Simulation summary

1. the reaction CH2NH* → CH2* + NH* on Ru(10-15): harmonic transition-state theory on r2SCAN+rVV10//rev-vdW-DF2 (remark: the same calculation in rev-vdW-DF2 missed its lab check on barriers) log10 kf(200 °C) in s⁻¹ 0.7, log10 kf(300 °C) in s⁻¹ 2.8, log10 kf(400 °C) in s⁻¹ 4.4, log10 kb (s⁻¹ per site, unit coverages) at 300 °C -2.5, log10 of the reaction probability per gas-surface collision at 300 °C 0.0